Relaxed structures from a DFT study of these cases:
- C on O's site with added H near the interface of amorphous SiO2 on amorphous InGaZnO4
- C on O's site near the interface of amorphous SiO2 on amorphous InGaZnO4

They can include metastable forms and reference structures, such as a clean host or a free molecule. Learned potentials proposed many of the starting structures, and made any amorphous part.

A periodic cell (CGa20HIn20O149Si35Zn20, charge +4, net moment 1 μB), relaxed in r2SCAN:
246
Lattice="11 0 0 0 11 0 0 0 26.3236" pbc="T T T"
O 6.818 4.512 0.085
O 7.383 9.901 0.123
Si 9.041 9.964 0.243
O 6.619 1.854 0.493
Zn 8.816 2 0.508
O 4.561 3.714 0.543
Zn 0.335 5.629 0.53
O 1.365 7.442 0.526
O 2.131 2.547 0.616
Ga 6.102 0.122 0.736
O 2.045 10.47 0.73
In 5.236 5.769 0.813
O 9.417 0.309 1.03
O 9.4 5.913 0.972
O 9.581 8.737 1.199
O 6.3 7.551 1.341
Ga 0.344 8.434 1.738
Zn 3.014 3.859 1.912
In 1.97 1.042 2.015
O 9.053 3.132 2.089
O 1.054 4.623 2.118
In 8.261 7.154 2.079
Zn 5.189 8.781 2.543
O 5.894 10.662 2.515
O 3.292 8.228 2.606
O 4.408 5.29 2.697
Ga 10.684 3.486 2.782
O 0.684 9.783 3.019
O 10.838 7.214 3.099
O 0.428 1.817 3.182
Zn 7.78 2.409 3.239
O 5.932 2.693 3.335
O 3.139 0.052 3.426
O 3.097 2.605 3.45
Ga 2.437 9.422 3.646
O 8.059 8.478 3.714
Ga 5.683 4.452 3.804
O 7.181 5.592 3.825
Zn 0.859 5.71 3.821
Zn 3.909 6.824 3.802
Zn 7.335 10.25 3.827
In 10.445 0.222 4.009
In 4.81 1.071 4.048
O 8.477 0.876 4.243
O 10.461 4.371 4.415
O 5.252 8.096 4.524
In 9.903 8.114 4.725
O 2.423 6.208 4.871
Ga 2.324 2.305 5.077
Zn 6.909 7.301 5.143
In 8.636 4.814 5.294
O 6.137 10.91 5.271
O 4.845 4.64 5.462
O 2.407 9.181 5.492
O 10.038 9.964 5.61
O 7.336 3.247 5.67
O 0.932 1.045 5.777
O 3.629 1.272 5.949
O 8.678 6.813 5.896
O 1.836 3.774 6.037
Zn 5.187 9.303 6.116
H 10.03 1.754 6.246
O 0.18 7.329 6.203
Ga 1.964 7.543 6.177
In 7.606 1.198 6.259
Ga 3.192 5.04 6.324
C 10.988 1.454 6.704
Ga 5.75 3.787 6.878
Zn 0.182 3.708 7.008
In 2.28 10.697 7.028
O 6.391 8.016 7.121
O 9.61 4.787 7.322
O 2.937 6.593 7.378
O 5.94 2.015 7.497
Ga 9.957 6.715 7.5
Zn 10.587 9.586 7.454
O 4.281 10.135 7.633
O 10.953 0.702 7.78
O 3.978 4.055 7.781
O 6.744 5.035 7.818
Ga 4.491 0.977 7.853
O 7.59 10.862 7.874
Ga 7.572 9.03 8.11
O 8.618 2.248 8.161
O 9.289 8.36 8.184
O 1.377 9.236 8.242
O 2.773 1.346 8.547
Zn 5.799 6.636 8.518
Ga 8.126 4.012 8.604
Ga 2.692 3.203 8.771
O 0.314 6.465 8.829
O 0.905 3.637 8.865
Ga 6.987 1.261 9.18
Zn 9.758 1.284 9.449
In 2.296 7.143 9.359
O 4.43 7.641 9.498
O 5.216 0.668 9.698
Ga 10.877 4.941 9.721
O 6.953 3.082 9.892
O 9.015 5.011 9.915
O 6.99 8.947 9.867
In 4.932 9.576 9.954
Zn 1.171 9.8 10.151
O 3.538 3.196 10.462
O 10.538 10.749 10.549
O 8.007 0.635 10.637
Zn 5.364 3.895 10.615
O 6.173 5.817 10.616
O 3.192 5.827 10.733
O 3.028 10.193 10.88
In 3.305 1.209 11.042
O 1.442 8.138 11.14
In 8.566 9.595 11.122
O 9.88 2.498 11.252
Ga 7.962 5.849 11.258
O 0.53 5.056 11.418
Ga 4.689 6.706 11.386
Zn 2.367 4.331 11.607
O 8.931 7.364 11.685
In 7.842 2.461 11.826
O 1.467 1.843 11.95
Ga 10.833 1.05 11.995
O 4.865 8.494 12.06
O 5.756 2.525 12.226
In 0.354 6.939 12.469
Zn 10.408 3.966 12.578
O 7.791 4.523 12.556
In 2.809 9.013 12.822
O 7.708 9.507 13.024
O 3.662 1.214 13.143
O 4.65 5.671 13.109
O 9.955 10.997 13.232
O 5.993 0.177 13.529
Si 5.197 1.593 13.509
O 2.47 4.264 13.543
O 2.324 6.949 13.458
Zn 8.594 7.841 13.648
Ga 5.842 9.192 13.571
O 10.24 5.607 13.665
O 10.494 8.421 13.677
O 1.4 10.275 13.694
O 8.271 2.06 13.981
O 10.842 2.654 13.957
In 6.178 4.3 13.982
Si 3.215 5.671 13.976
Zn 7.906 0.151 14.103
In 2.004 2.212 14.069
Si 10.884 9.932 14.103
O 6.656 7.699 14.409
O 4.151 9.271 14.519
O 5.319 2.599 14.734
Si 9.518 2.582 14.925
Si 9.807 5.514 15.227
O 9.132 4.061 15.451
O 3.516 5.721 15.546
O 8.706 6.713 15.47
O 10.352 10.109 15.632
O 6.465 5.315 15.659
Si 7.044 6.78 15.708
O 2.05 2.106 16.042
O 0.1 5.705 16.136
Si 4.091 9.776 16.095
O 9.82 1.617 16.168
O 5.425 10.689 16.208
O 7.918 10.909 16.354
O 2.768 10.611 16.461
Si 9.545 0.091 16.634
O 4.414 3.784 17.088
Si 3.625 5.174 17.081
O 6.675 7.506 17.084
O 4.261 8.559 17.122
Si 6.524 0.266 17.228
Si 2.459 1.059 17.183
O 6.325 1.854 17.422
O 2.117 5.016 17.663
Si 0.602 5.583 17.668
Si 5.276 7.579 17.92
O 3.798 1.459 18.02
Si 4.969 2.58 17.99
O 4.488 6.182 18.008
O 9.904 10.833 18.161
O 1.263 0.934 18.264
O 0.572 7.089 18.264
O 10.571 4.633 18.486
O 6.492 10.544 18.666
Si 10.886 0.774 19.08
O 10.045 2.149 19.262
O 5.738 8.135 19.368
O 5.349 3.135 19.467
O 2.586 8.23 19.6
Si 1.154 7.475 19.715
Si 10.288 3.663 19.754
Si 5.88 9.675 19.895
O 4.361 10.058 20.337
O 3.069 4.005 20.401
O 0.16 0.089 20.506
O 1.371 6.093 20.514
O 0.15 8.45 20.527
O 0.589 3.594 20.691
Si 4.644 3.897 20.692
O 9.057 4.225 20.69
O 5.16 5.424 20.892
Si 3.31 8.948 20.87
Si 1.743 4.63 21.051
O 6.779 9.859 21.215
Si 0.557 9.785 21.367
O 2.146 9.705 21.707
O 4.014 7.77 21.761
O 4.87 3.086 22.077
Si 4.949 6.494 22.08
Si 8.745 4.033 22.263
O 6.445 6.994 22.428
O 7.455 3.112 22.499
O 1.876 4.783 22.65
Si 6.716 10.414 22.75
O 6.029 0.877 22.831
O 10.781 9.825 22.776
Si 6.048 2.468 22.979
O 10.067 3.432 22.972
O 8.848 8.07 23.108
O 8.463 5.434 23.156
O 8.274 10.647 23.178
Si 7.748 6.925 23.33
O 4.301 5.69 23.376
Si 9.399 9.554 23.523
O 5.984 9.391 23.743
Si 2.86 5.094 23.863
O 5.781 2.875 24.541
Si 10.488 3.361 24.525
O 2.938 3.692 24.701
O 0.683 2.308 24.759
O 2.206 6.284 24.785
O 7.348 6.903 24.934
O 2.939 0.914 25.021
O 2.682 9.05 25.042
O 9.689 9.668 25.123
O 10.774 4.849 25.16
Si 2.214 2.366 25.313
O 9.068 3.021 25.292
In 5.944 8.481 25.533
In 8.599 5.175 25.553
Si 2.589 7.56 25.7
Si 3.054 10.468 25.797
Si 5.896 3.17 26.11
O 4.164 7.267 26.138
O 4.657 10.277 26.257

A periodic cell (CGa20HIn20O149Si35Zn20, charge +3), relaxed in r2SCAN:
246
Lattice="11 0 0 0 11 0 0 0 26.3236" pbc="T T T"
O 6.799 4.529 0.082
O 7.387 9.904 0.103
Si 9.05 9.967 0.204
O 6.604 1.86 0.48
Zn 8.784 2.031 0.505
O 4.548 3.722 0.55
Zn 0.338 5.671 0.537
O 1.367 7.473 0.509
O 2.155 2.507 0.639
Ga 6.107 0.123 0.74
O 2.008 10.451 0.696
In 5.22 5.773 0.848
O 9.451 0.344 0.894
O 9.402 5.951 0.975
O 9.601 8.785 1.213
O 6.296 7.562 1.335
Ga 0.384 8.506 1.737
In 1.923 0.993 2.035
Zn 3.003 3.826 1.952
O 9.006 3.178 2.065
O 1.058 4.633 2.092
In 8.267 7.197 2.075
O 5.937 10.659 2.51
O 3.287 8.221 2.613
Zn 5.177 8.812 2.56
Ga 10.66 3.506 2.741
O 4.409 5.278 2.722
O 0.729 9.859 3.02
O 0.345 1.813 3.09
O 10.902 7.27 3.089
O 3.232 0.014 3.331
Zn 7.787 2.411 3.254
O 5.929 2.701 3.338
O 3.04 2.586 3.503
O 8.061 8.473 3.723
Ga 2.462 9.431 3.672
Ga 5.702 4.458 3.832
O 7.187 5.602 3.85
Zn 0.877 5.723 3.812
Zn 3.918 6.826 3.814
Zn 7.355 10.258 3.842
In 10.499 0.259 4.122
In 4.796 1.099 4.073
O 8.488 0.875 4.232
O 10.453 4.426 4.344
O 5.253 8.111 4.524
In 9.914 8.091 4.726
O 2.434 6.218 4.877
Zn 6.911 7.296 5.143
Ga 2.299 2.337 5.162
In 8.677 4.811 5.324
O 6.137 10.924 5.275
O 4.849 4.643 5.48
O 2.412 9.211 5.512
O 10.012 9.923 5.618
O 0.937 1.037 5.729
O 7.352 3.258 5.667
O 8.686 6.811 5.91
O 3.639 1.284 5.971
O 1.842 3.797 6.137
Zn 5.166 9.322 6.116
H 9.95 1.287 6.214
O 0.197 7.294 6.191
Ga 1.971 7.562 6.182
In 7.631 1.212 6.254
Ga 3.19 5.054 6.346
C 10.914 1.507 6.71
Ga 5.762 3.801 6.893
Zn 0.091 3.452 7.092
O 6.382 8.025 7.104
In 2.206 10.739 7.076
O 9.633 4.789 7.362
O 2.965 6.624 7.377
O 5.954 2.023 7.489
Ga 9.987 6.714 7.504
Zn 10.552 9.648 7.493
O 4.251 10.146 7.64
O 0.022 0.629 7.807
Ga 4.491 0.99 7.822
O 4.017 4.098 7.822
O 6.764 5.049 7.822
O 7.606 10.86 7.862
Ga 7.58 9.026 8.083
O 8.61 2.24 8.191
O 9.295 8.36 8.19
O 1.393 9.189 8.266
Zn 5.797 6.643 8.501
O 2.794 1.379 8.567
Ga 8.155 4.028 8.604
Ga 2.696 3.241 8.762
O 0.92 3.649 8.931
O 0.316 6.501 8.862
Ga 7.006 1.274 9.169
In 2.296 7.184 9.345
Zn 9.818 1.251 9.394
O 4.442 7.648 9.497
O 5.229 0.684 9.684
Ga 10.889 4.962 9.721
O 6.98 8.942 9.838
O 6.954 3.101 9.889
O 9.026 5.006 9.942
In 4.926 9.596 9.905
Zn 1.166 9.795 10.152
O 3.539 3.22 10.473
O 8.005 0.633 10.637
Zn 5.361 3.908 10.587
O 6.173 5.823 10.622
O 10.525 10.723 10.566
O 3.178 5.866 10.736
O 3.031 10.201 10.863
In 3.302 1.221 11.004
In 8.552 9.585 11.084
O 1.446 8.156 11.172
O 9.885 2.493 11.257
Ga 7.962 5.851 11.259
O 0.527 5.071 11.432
Ga 4.69 6.725 11.37
Zn 2.366 4.358 11.595
O 8.925 7.37 11.684
In 7.849 2.474 11.801
Ga 10.819 1.036 11.984
O 1.461 1.813 11.95
O 4.864 8.506 12.059
O 5.771 2.536 12.236
In 0.356 6.942 12.479
Zn 10.411 3.963 12.571
O 7.795 4.529 12.561
In 2.811 9.016 12.806
O 7.706 9.514 12.995
O 3.67 1.213 13.115
O 4.648 5.682 13.107
O 9.968 0.009 13.263
O 5.996 0.182 13.546
Si 5.197 1.597 13.503
O 2.474 4.263 13.535
O 2.32 6.952 13.476
Zn 8.592 7.854 13.637
Ga 5.842 9.205 13.558
O 10.23 5.608 13.668
O 10.489 8.423 13.689
O 1.411 10.264 13.718
Zn 7.928 0.163 14.047
O 8.275 2.071 13.976
In 2.007 2.205 14.044
O 10.849 2.674 13.973
In 6.168 4.295 13.958
Si 3.215 5.672 13.972
Si 10.893 9.93 14.118
O 6.668 7.726 14.418
O 4.152 9.273 14.517
O 5.3 2.602 14.732
Si 9.519 2.586 14.924
Si 9.8 5.511 15.226
O 9.127 4.06 15.466
O 3.513 5.714 15.546
O 8.704 6.712 15.479
O 6.454 5.322 15.634
O 10.36 10.101 15.649
Si 7.043 6.781 15.7
O 2.065 2.095 16.021
O 0.097 5.699 16.135
Si 4.089 9.769 16.09
O 9.814 1.613 16.167
O 5.418 10.685 16.219
O 7.917 10.899 16.363
O 2.766 10.597 16.47
Si 9.54 0.087 16.632
O 4.418 3.782 17.09
Si 3.623 5.168 17.076
O 6.672 7.49 17.087
O 4.259 8.548 17.115
Si 6.525 0.259 17.228
Si 2.46 1.055 17.17
O 6.325 1.847 17.424
O 2.115 5.002 17.662
Si 0.601 5.57 17.662
Si 5.271 7.57 17.916
O 3.793 1.456 18.017
Si 4.968 2.572 17.986
O 4.479 6.176 18.011
O 1.258 0.943 18.248
O 9.901 10.831 18.162
O 0.575 7.075 18.263
O 10.57 4.625 18.488
O 6.488 10.543 18.672
Si 10.888 0.771 19.07
O 10.042 2.142 19.263
O 5.732 8.132 19.366
O 5.346 3.124 19.466
O 2.587 8.219 19.597
Si 1.157 7.461 19.712
Si 10.286 3.655 19.755
Si 5.874 9.67 19.895
O 4.353 10.05 20.336
O 3.065 3.986 20.407
O 0.173 0.083 20.493
O 1.376 6.083 20.517
O 0.15 8.441 20.516
O 0.587 3.586 20.691
Si 4.641 3.883 20.692
O 9.055 4.212 20.692
O 5.149 5.413 20.888
Si 3.308 8.936 20.868
Si 1.742 4.619 21.057
O 6.766 9.858 21.219
Si 0.556 9.776 21.356
O 2.143 9.693 21.703
O 4.007 7.757 21.759
O 4.878 3.07 22.073
Si 4.939 6.479 22.081
Si 8.747 4.021 22.269
O 6.432 6.979 22.423
O 7.462 3.088 22.499
O 1.871 4.771 22.655
O 10.772 9.817 22.757
Si 6.709 10.403 22.759
O 6.026 0.868 22.855
Si 6.051 2.461 22.99
O 10.077 3.435 22.976
O 8.839 8.052 23.04
O 8.453 5.423 23.142
O 8.271 10.63 23.175
Si 7.744 6.912 23.314
O 4.292 5.672 23.372
Si 9.39 9.522 23.497
O 5.98 9.372 23.744
Si 2.851 5.086 23.873
O 5.772 2.893 24.539
Si 10.482 3.383 24.537
O 2.923 3.689 24.716
O 0.67 2.324 24.792
O 2.203 6.291 24.775
O 7.367 6.913 24.92
O 2.926 0.911 25.008
O 2.704 9.049 25.017
O 9.675 9.575 25.094
O 10.768 4.873 25.166
Si 2.207 2.359 25.337
O 9.049 3.057 25.282
In 5.944 8.478 25.548
In 8.591 5.192 25.574
Si 2.593 7.567 25.691
Si 3.048 10.466 25.789
Si 5.88 3.183 26.114
O 4.163 7.26 26.132
O 4.65 10.286 26.261

A periodic cell (CGa20HIn20O149Si35Zn20, charge +1), relaxed in r2SCAN:
246
Lattice="11 0 0 0 11 0 0 0 26.3236" pbc="T T T"
O 6.829 4.579 0.021
Si 9.243 10.13 0.093
O 7.546 10.019 0.172
O 4.603 10.309 0.158
O 6.648 1.934 0.385
O 9.688 0.596 0.458
Zn 0.442 5.788 0.536
O 1.503 7.486 0.541
Zn 8.781 2.201 0.614
O 4.57 3.813 0.552
Ga 6.173 0.204 0.656
O 2.104 2.514 0.782
O 1.927 10.427 0.876
In 5.386 5.83 0.99
O 9.55 6.048 0.997
O 6.645 7.493 1.137
O 9.942 9.087 1.157
Ga 0.83 8.811 1.843
In 8.624 7.561 1.933
Zn 3.032 3.898 1.999
O 9.021 3.368 2.137
O 1.067 4.793 2.184
In 1.76 1.051 2.271
O 5.934 10.896 2.44
Zn 4.536 9.47 2.638
O 4.341 5.419 2.756
O 2.661 8.495 2.797
Ga 10.658 3.72 2.851
O 5.897 2.933 3.07
O 10.868 7.591 3.083
O 0.609 10.258 3.311
O 0.344 2.101 3.391
Zn 7.773 2.65 3.388
O 3.396 10.993 3.376
O 3.054 2.575 3.493
O 8.131 8.674 3.615
Zn 7.427 10.422 3.579
Zn 3.684 7.033 3.67
O 7.054 5.867 3.815
Zn 0.771 6.041 3.805
In 4.954 1.302 3.948
Ga 5.698 4.583 3.907
O 8.505 0.98 4.038
Ga 2.202 9.791 4.115
O 5.074 8.325 4.231
O 10.392 4.665 4.49
Zn 6.835 7.6 4.822
In 9.95 8.48 4.751
In 10.525 0.871 4.865
O 2.343 6.337 4.891
Ga 2.531 2.282 5.244
O 6.164 10.883 5.156
O 7.105 3.558 5.303
In 8.461 5.184 5.312
O 4.745 4.725 5.51
O 1.549 0.759 5.601
O 8.632 7.179 5.847
O 2.623 9.199 5.756
O 4.234 1.89 5.921
Zn 4.971 9.371 5.938
O 9.8 10.19 5.875
In 7.745 0.877 6.136
H 8.803 2.952 6.125
Ga 3.083 5.15 6.128
O 0.195 7.437 6.131
O 1.917 3.704 6.296
Zn 10.928 3.726 6.367
C 9.477 2.259 6.627
Ga 1.931 7.696 6.57
Ga 5.723 3.649 6.747
O 6.221 8.041 6.927
O 9.548 5.026 7.252
O 3.022 6.452 7.414
In 2.067 10.682 7.371
O 6.304 1.907 7.459
Ga 9.998 6.889 7.454
O 4.293 10.237 7.553
Ga 4.627 1.06 7.67
O 6.745 4.98 7.685
Zn 9.897 10.183 7.837
Ga 7.449 8.855 8.024
O 7.828 10.739 7.965
O 9.161 2.432 8.083
O 4.283 3.952 8.067
Zn 5.581 6.537 8.183
O 9.217 8.365 8.315
O 1.716 8.786 8.256
O 2.889 1.401 8.361
Ga 8.183 4.069 8.502
O 0.338 0.19 8.557
Ga 2.663 3.215 8.614
O 0.373 6.432 8.755
O 0.831 3.47 8.879
Ga 7.031 1.085 9.23
Zn 10.675 1.868 9.273
In 2.346 7.06 9.422
O 4.481 7.533 9.437
O 5.21 0.654 9.594
Ga 10.898 4.922 9.605
O 7.068 2.984 9.727
In 4.821 9.541 9.73
O 6.849 8.862 9.765
O 9.058 4.908 9.906
Zn 5.278 3.889 9.953
Zn 1.012 9.634 10.018
O 3.439 3.102 10.4
O 6.19 5.658 10.568
O 3.269 5.727 10.704
O 2.978 10.102 10.715
O 7.852 0.488 10.774
In 3.275 1.118 10.916
O 10.395 10.197 10.888
In 8.463 9.396 10.994
O 9.936 2.298 11.166
Ga 7.951 5.7 11.223
O 1.448 8.035 11.169
O 0.553 4.971 11.33
Ga 4.771 6.609 11.328
Zn 2.411 4.268 11.567
In 7.848 2.401 11.709
O 8.893 7.212 11.668
Ga 10.708 0.72 11.914
O 1.374 1.504 11.882
O 4.819 8.382 12.034
O 5.796 2.402 12.212
In 0.313 6.835 12.445
Zn 10.505 3.789 12.473
O 7.833 4.394 12.527
In 2.784 8.89 12.748
O 7.662 9.363 12.931
O 3.666 1.069 13.011
O 4.638 5.582 13.088
Si 5.191 1.46 13.444
O 2.288 6.813 13.445
O 9.974 10.946 13.445
O 2.476 4.119 13.497
Ga 5.819 9.078 13.519
O 5.974 0.04 13.56
O 10.28 5.428 13.62
Zn 8.563 7.742 13.603
O 10.456 8.289 13.704
In 6.115 4.122 13.826
O 1.409 10.088 13.762
Zn 7.935 0.07 13.85
In 1.975 2.008 13.935
O 8.281 1.978 13.912
O 10.872 2.579 13.943
Si 3.2 5.546 13.933
Si 10.888 9.777 14.176
O 6.645 7.608 14.408
O 4.142 9.151 14.498
O 5.236 2.457 14.686
Si 9.533 2.442 14.869
Si 9.811 5.354 15.166
O 8.692 6.538 15.396
O 9.16 3.907 15.459
O 6.441 5.147 15.518
O 3.487 5.61 15.516
Si 7.031 6.6 15.632
O 10.387 9.898 15.728
O 2.119 1.933 15.916
O 9.827 1.448 16.102
O 0.082 5.595 16.11
Si 4.109 9.632 16.068
O 5.419 10.565 16.236
O 7.922 10.762 16.414
O 2.781 10.44 16.483
Si 9.541 10.943 16.626
O 4.405 3.674 17.041
Si 3.619 5.064 17.038
Si 2.484 0.93 17.1
O 6.699 7.266 17.06
O 4.305 8.402 17.083
Si 6.533 0.15 17.229
O 6.325 1.743 17.412
O 2.115 4.911 17.642
Si 0.596 5.463 17.628
Si 4.961 2.474 17.942
Si 5.31 7.426 17.889
O 3.792 1.355 17.979
O 4.484 6.049 18
O 1.266 0.865 18.162
O 9.913 10.733 18.169
O 0.545 6.96 18.252
O 10.598 4.509 18.478
O 6.485 10.467 18.697
Si 10.928 0.679 19.02
O 10.09 2.043 19.244
O 5.778 8.025 19.329
O 5.312 3.056 19.42
O 2.565 8.056 19.577
Si 1.107 7.359 19.701
Si 10.339 3.545 19.751
Si 5.856 9.564 19.883
O 4.312 9.907 20.259
O 0.283 0.026 20.443
O 3.098 4.055 20.426
O 0.126 8.397 20.461
O 1.259 6.015 20.577
O 0.642 3.486 20.695
Si 4.672 3.837 20.665
O 9.093 4.068 20.669
Si 3.302 8.784 20.829
O 5.283 5.327 20.89
Si 1.739 4.574 21.1
Si 0.587 9.709 21.312
O 6.661 9.777 21.262
O 4.019 7.623 21.722
O 2.158 9.544 21.685
O 4.892 2.983 22.02
Si 4.989 6.381 22.081
Si 8.783 3.956 22.253
O 7.479 3.048 22.515
O 6.434 6.975 22.458
O 1.888 4.715 22.698
O 10.798 9.813 22.7
O 8.864 8.052 22.843
Si 6.706 10.376 22.785
O 6.03 0.842 22.904
Si 6.054 2.443 22.995
O 10.105 3.399 23.002
O 8.519 5.416 22.965
O 8.293 10.618 23.067
Si 7.835 6.876 23.209
O 4.335 5.547 23.343
Si 9.397 9.494 23.393
Si 2.885 5.04 23.912
O 6.043 9.397 23.872
O 5.716 2.938 24.509
Si 10.498 3.436 24.575
O 2.896 3.671 24.805
O 2.337 6.321 24.766
O 7.574 6.913 24.824
O 0.651 2.347 24.878
O 9.636 9.478 24.986
O 2.736 9.084 25.128
O 2.871 0.904 25.192
O 10.847 4.93 25.157
O 9.055 3.187 25.319
Si 2.161 2.37 25.479
In 6.18 8.426 25.629
In 8.665 5.276 25.663
Si 2.712 7.563 25.74
Si 3.016 10.466 25.963
Si 5.879 3.262 26.083
O 4.271 7.299 26.226

A periodic cell (CGa20HIn20O149Si35Zn20, charge +1), relaxed in r2SCAN:
246
Lattice="11 0 0 0 11 0 0 0 26.3236" pbc="T T T"
O 6.827 4.58 0.035
O 7.461 9.963 0.113
Si 9.133 10.061 0.116
O 6.646 1.917 0.467
O 4.582 3.783 0.542
O 1.42 7.558 0.511
O 9.579 0.498 0.568
Zn 0.368 5.765 0.551
Zn 8.809 2.176 0.65
O 2.189 2.566 0.678
Ga 6.184 0.182 0.762
O 2.116 10.536 0.787
In 5.28 5.821 0.86
O 9.439 6.084 0.898
O 9.727 8.974 1.213
O 6.36 7.623 1.305
Ga 0.514 8.655 1.769
Zn 2.998 3.934 1.957
In 8.393 7.388 1.979
O 1.065 4.736 2.097
In 1.999 1.091 2.157
O 9.018 3.332 2.174
O 6.007 10.655 2.512
O 3.298 8.314 2.644
Zn 5.205 8.834 2.56
O 4.431 5.34 2.714
Ga 10.725 3.574 2.797
O 0.272 1.824 2.996
O 10.984 7.361 3.052
O 0.815 9.976 3.083
O 5.956 2.708 3.249
O 3.328 0.114 3.471
Zn 7.872 2.526 3.465
O 2.929 2.723 3.49
O 8.164 8.445 3.712
Ga 5.695 4.44 3.796
Zn 3.897 6.889 3.833
Ga 2.525 9.521 3.766
Zn 7.464 10.207 3.833
O 7.159 5.582 3.901
Zn 0.956 5.842 3.861
O 8.532 0.801 4.098
In 5.058 1.036 4.111
In 10.573 0.345 4.277
O 10.56 4.508 4.429
O 5.309 8.117 4.48
In 10.035 8.083 4.766
O 2.534 6.163 4.928
Zn 6.962 7.287 5.095
Ga 2.554 2.336 5.223
H 10.609 2.459 5.267
In 8.669 4.875 5.334
O 6.331 10.82 5.332
O 7.586 3.121 5.484
O 4.922 4.487 5.488
O 2.394 9.201 5.557
O 1.18 1.119 5.721
O 10.106 9.889 5.67
O 4.057 1.548 5.91
O 8.73 6.868 5.891
C 10.841 1.823 6.136
O 0.308 7.049 6.111
Zn 5.217 9.281 6.089
In 7.999 1.135 6.258
Ga 3.371 5.112 6.32
O 2.147 3.709 6.456
Ga 1.991 7.649 6.504
Zn 0.206 3.802 6.734
Ga 5.842 3.631 6.878
O 6.392 7.947 7.086
In 2.126 10.61 7.229
O 9.653 4.803 7.317
O 6.228 1.889 7.413
O 3.203 6.562 7.397
Ga 10.107 6.689 7.516
O 4.25 10.122 7.521
Zn 10.067 9.966 7.616
Ga 4.656 0.932 7.714
O 6.861 4.975 7.665
O 8.045 10.694 7.85
O 4.275 4.031 8.018
O 1.687 8.699 8.142
Ga 7.612 8.872 8.091
Zn 10.613 1.75 8.19
O 9.354 8.236 8.239
O 8.711 2.216 8.253
O 0.429 0.019 8.435
O 2.913 1.325 8.383
Ga 2.665 3.154 8.527
Zn 5.783 6.577 8.465
Ga 8.165 3.989 8.608
O 0.467 6.236 8.785
O 0.796 3.366 8.856
Ga 7.216 1.214 9.215
In 2.378 7.069 9.393
O 5.385 0.597 9.502
O 4.48 7.634 9.526
Ga 10.893 4.774 9.713
O 6.895 3.106 9.819
O 6.969 8.899 9.81
O 9.039 4.989 9.909
In 4.912 9.595 9.879
Zn 5.158 3.959 10.05
Zn 1.001 9.676 9.956
O 3.367 3.111 10.347
O 6.204 5.838 10.485
O 3.342 5.703 10.66
O 2.966 10.158 10.727
O 7.874 0.607 10.846
O 10.407 10.331 10.832
In 3.069 1.171 10.935
O 1.431 8.084 11.11
In 8.499 9.543 11.078
Ga 7.945 5.806 11.232
O 9.777 2.571 11.369
O 0.56 5.021 11.397
Ga 4.752 6.702 11.357
Zn 2.401 4.305 11.568
O 8.921 7.3 11.697
Ga 10.56 0.937 11.76
In 7.742 2.553 11.778
O 1.258 1.666 11.912
O 4.808 8.496 12.051
O 5.69 2.534 12.247
In 0.227 6.942 12.395
Zn 10.491 3.893 12.605
O 7.673 4.573 12.569
In 2.723 8.983 12.741
O 3.574 1.158 13.014
O 7.632 9.467 12.984
O 4.591 5.701 13.098
O 9.925 0.102 13.353
O 2.227 6.902 13.417
O 5.913 0.154 13.538
Si 5.094 1.561 13.451
O 2.455 4.192 13.499
O 10.213 5.565 13.65
Zn 8.536 7.846 13.637
Ga 5.774 9.2 13.554
O 10.429 8.443 13.659
O 1.378 10.236 13.742
Zn 7.896 0.212 13.832
In 6.026 4.22 13.897
Si 3.135 5.638 13.923
In 1.876 2.061 13.973
O 8.197 2.113 14.01
O 10.836 2.73 14.114
Si 10.837 9.95 14.105
O 6.573 7.715 14.425
O 4.068 9.254 14.497
O 5.136 2.536 14.714
Si 9.452 2.583 14.957
Si 9.744 5.484 15.193
O 8.633 6.681 15.418
O 9.063 4.06 15.515
O 3.422 5.689 15.512
O 6.376 5.266 15.569
Si 6.968 6.721 15.651
O 10.339 10.081 15.664
O 2.071 2.024 15.957
O 0.022 5.709 16.132
Si 4.034 9.728 16.068
O 9.721 1.598 16.204
O 5.355 10.652 16.218
O 7.869 10.834 16.401
O 2.715 10.531 16.514
Si 9.481 0.057 16.623
Si 3.561 5.141 17.033
Si 2.427 1.021 17.138
O 4.364 3.762 17.067
O 6.636 7.387 17.081
O 4.233 8.496 17.08
Si 6.481 0.23 17.202
O 6.278 1.822 17.397
O 2.058 4.965 17.641
Si 0.55 5.55 17.638
Si 4.922 2.549 17.947
Si 5.233 7.52 17.887
O 3.748 1.437 18.006
O 4.406 6.144 17.993
O 1.22 0.961 18.221
O 9.868 10.813 18.162
O 0.546 7.052 18.255
O 10.536 4.614 18.5
O 6.436 10.539 18.665
Si 10.858 0.76 19.041
O 10.019 2.13 19.285
O 5.69 8.109 19.336
O 5.304 3.107 19.432
O 2.564 8.201 19.573
Si 1.136 7.442 19.692
Si 10.271 3.642 19.764
Si 5.838 9.648 19.867
O 4.323 10.034 20.322
O 3.045 3.969 20.441
O 0.175 0.073 20.464
O 1.365 6.079 20.518
O 0.131 8.428 20.491
O 0.571 3.586 20.707
Si 4.63 3.865 20.672
O 9.049 4.198 20.715
Si 3.287 8.913 20.844
O 5.138 5.398 20.857
Si 1.725 4.619 21.075
O 6.728 9.84 21.198
Si 0.546 9.765 21.322
O 3.99 7.737 21.734
O 2.127 9.667 21.685
O 4.904 3.061 22.051
Si 4.929 6.463 22.05
Si 8.757 4.009 22.294
O 6.423 6.964 22.381
O 7.484 3.062 22.525
O 1.853 4.801 22.672
O 10.765 9.811 22.722
Si 6.701 10.394 22.735
O 6.024 0.86 22.858
O 8.827 8.038 22.931
Si 6.057 2.456 22.995
O 10.089 3.451 23.014
O 8.441 5.422 23.138
O 8.27 10.615 23.128
O 4.294 5.665 23.345
Si 7.733 6.918 23.275
Si 9.378 9.491 23.437
O 5.994 9.358 23.73
Si 2.844 5.133 23.881
O 5.764 2.905 24.533
Si 10.511 3.429 24.58
O 2.922 3.755 24.745
O 2.241 6.385 24.75
O 0.699 2.368 24.82
O 7.385 6.961 24.881
O 2.965 0.977 25.049
O 9.65 9.464 25.029
O 2.752 9.136 25.058
O 10.825 4.931 25.163
O 9.085 3.136 25.342
Si 2.228 2.416 25.387
In 8.624 5.251 25.549
In 5.994 8.536 25.569
Si 2.64 7.638 25.7
Si 3.11 10.543 25.847
Si 5.905 3.228 26.105
O 4.206 7.308 26.137
O 4.726 10.355 26.264
